First-principles data

Sr2Fe2OS2F2 in I4/mmm | DFT-r2SCAN | lowest optical phonon at the zone centre (negative if imaginary) 65.25 cm⁻¹
TaWMo2C4 in P3m1 | PET-OMat-S (machine-learned potential) | formation energy -0.23 eV per atom